DFT results

a 1.5-µm-thick Ga₄AsP₃ layer doped at 1 × 10¹⁵ cm⁻³ was studied in golden-rule ionisation rates on PBE orbitals with energies matched to HSE06, where its electrons' ionisation threshold equals 3.64 eV.